Computed values

- Hf2CN4 [P-3m1, #164], temperature: 300: Boltzmann equation in PET-MAD, on a structure that the potential relaxed and DFT didn't average lattice thermal conductivity at 300 K from the Boltzmann transport equation with a machine-learned potential 4.40 W/m·K, lattice thermal conductivity along the most conductive direction at 300 K from the Boltzmann transport equation with a machine-learned potential 4.46 W/m·K, lattice thermal conductivity along the least conductive direction at 300 K (BTE, machine-learned potential) 4.37 W/m·K, lattice thermal conductivity anisotropy ratio κ_max/κ_min at 300 K (BTE, machine-learned potential) 1.02, isotopically pure mean κL at 300 K (MLIP, BTE) 4.43 W/m·K, average phonon broadening relative to mode frequency at 300 K from the BTE with a machine-learning force field 3.24 %
- intermetallic Hf2TaMn3 (0001) [P-3m1, #164], no spin: GGA-PBEsol surface energy σ 2.84 J/m^2